Calculated properties

## CsTlIrF₆ [P312]
r2SCAN results
electron density of states mass: 17 m_e
effective density of conduction states at 300 K: 1.7e+21 per cm³
distance to the next conduction band of its spin: 2.44 eV
hole mass: 7.9 m_e
hole density of states mass: 11 m_e
effective density of valence states at 300 K: 8.9e+20 per cm³

## C₄H₇BrINS₂ [Cc]
r2SCAN+rVV10 results
electron density of states mass: 7.0 m_e
effective density of conduction states at 300 K: 4.7e+20 per cm³
distance to the next conduction band: 0.00 eV
hole mass: 3.2 m_e
hole density of states mass: 3.7 m_e
effective density of valence states at 300 K: 1.8e+20 per cm³

## CH₈AsN₃O₄ [P2₁/c]
r2SCAN+rVV10 results
electron density of states mass: 0.67 m_e
effective density of conduction states at 300 K: 1.4e+19 per cm³
distance to the next conduction band: 0.45 eV
hole mass: 29 m_e
hole density of states mass: 11 m_e
effective density of valence states at 300 K: 9.8e+20 per cm³

## MgGa₂SnN₄ [I4̄2m]
r2SCAN results
electron density of states mass: 0.16 m_e
effective density of conduction states at 300 K: 1.7e+18 per cm³
distance to the next conduction band: 1.92 eV
hole mass: 1.2 m_e
hole density of states mass: 2.9 m_e
effective density of valence states at 300 K: 1.2e+20 per cm³

## Sr₇ZrSi₆O₂₁ [R3̄]
r2SCAN results
electron density of states mass: 0.51 m_e
effective density of conduction states at 300 K: 9.1e+18 per cm³
distance to the next conduction band: 0.30 eV
hole mass: 5.2 m_e
hole density of states mass: 7.8 m_e
effective density of valence states at 300 K: 5.5e+20 per cm³

## Fe₂OF₃ [Imma]
r2SCAN+U results
electron density of states mass: 10 m_e
effective density of conduction states at 300 K: 8e+20 per cm³
distance to the next conduction band of its spin: 0.02 eV
distance to the conduction bottom of the other spin: 2.56 eV
hole mass: 9.7 m_e
hole density of states mass: 16 m_e

## K2Np3O8(SeO3)2 [P-1]
r2SCAN results
electron density of states mass: 16 m_e
effective density of conduction states at 300 K: 1.5e+21 per cm³
distance to the next conduction band of its spin: 0.08 eV
hole density of states mass: 21 m_e
effective density of valence states at 300 K: 2.4e+21 per cm³
distance to the next valence band of its spin: 0.01 eV

## Na₂B₂S₇ [C2/c]
r2SCAN results
electron density of states mass: 2.4 m_e
effective density of conduction states at 300 K: 9.2e+19 per cm³
distance to the next conduction band: 0.17 eV
hole mass: 2.2 m_e
hole density of states mass: 2.2 m_e
effective density of valence states at 300 K: 8.4e+19 per cm³

## Na4IrO5 [I4]
r2SCAN results
electron density of states mass: 5.1 m_e
effective density of conduction states at 300 K: 2.9e+20 per cm³
distance to the next conduction band of its spin: 0.34 eV
hole mass: 12 m_e
hole density of states mass: 9.0 m_e
effective density of valence states at 300 K: 6.8e+20 per cm³

## La₃AgGeTe₇ [P6₃]
r2SCAN+rVV10 results
electron density of states mass: 0.62 m_e
effective density of conduction states at 300 K: 1.2e+19 per cm³
distance to the next conduction band: 0.41 eV
hole mass: 0.63 m_e
hole density of states mass: 0.79 m_e
effective density of valence states at 300 K: 1.8e+19 per cm³

## Tl₂ThBr₆ [P2₁/c]
r2SCAN+rVV10 results
electron density of states mass: 11 m_e
effective density of conduction states at 300 K: 8.7e+20 per cm³
distance to the next conduction band: 0.00 eV
hole mass: 1.9 m_e
hole density of states mass: 2.9 m_e
effective density of valence states at 300 K: 1.3e+20 per cm³

## RaIF [P4/nmm]
r2SCAN+rVV10 results
electron density of states mass: 0.50 m_e
effective density of conduction states at 300 K: 8.8e+18 per cm³
distance to the next conduction band: 0.36 eV
hole mass: 1.8 m_e
hole density of states mass: 3.9 m_e
effective density of valence states at 300 K: 1.9e+20 per cm³

## Ca5CdO6 [C2/m]
r2SCAN results
electron density of states mass: 0.43 m_e
effective density of conduction states at 300 K: 7e+18 per cm³
distance to the next conduction band: 2.32 eV
hole mass: 3.0 m_e
hole density of states mass: 13 m_e
effective density of valence states at 300 K: 1.1e+21 per cm³

## C₆ON₄ [P2₁/c]
r2SCAN+rVV10 results
electron density of states mass: 3.9 m_e
effective density of conduction states at 300 K: 1.9e+20 per cm³
distance to the next conduction band: 0.00 eV
hole mass: 4.7 m_e
hole density of states mass: 4.1 m_e
effective density of valence states at 300 K: 2.1e+20 per cm³

## CaBi₂FeO₆ [R3]
r2SCAN+U results
electron density of states mass: 12 m_e
effective density of conduction states at 300 K: 1e+21 per cm³
distance to the next conduction band of its spin: 1.75 eV
hole mass: 8.5 m_e
hole density of states mass: 12 m_e
effective density of valence states at 300 K: 1e+21 per cm³

## C₁₀H₁₄Cl₄N₄Zn [C2/c]
r2SCAN+rVV10 results
electron density of states mass: 4.7 m_e
effective density of conduction states at 300 K: 2.6e+20 per cm³
distance to the next conduction band: 0.00 eV
hole mass: 4.6 m_e
hole density of states mass: 3.7 m_e
effective density of valence states at 300 K: 1.8e+20 per cm³